Simulation summary

Crystal; Symmetry; System; Functional; Result
Hf5Se7Te3; #156; substitutional tin on the hafnium site (site 5 of 5), substitution level 1/15; rVV10; substitution energy 2.85 eV
Mo2S2SeTe; -; substitutional arsenic on the sulfur site (site 2 of 2) in a sheet, doped with 12.5% arsenic; HSE06; "theoretical widest gap near the Fermi level 1.091 eV; theoretical gap between filled and empty levels 0.591 eV; net spin moment of the cell 1 μB; largest spin moment on one atom 0.186 μB"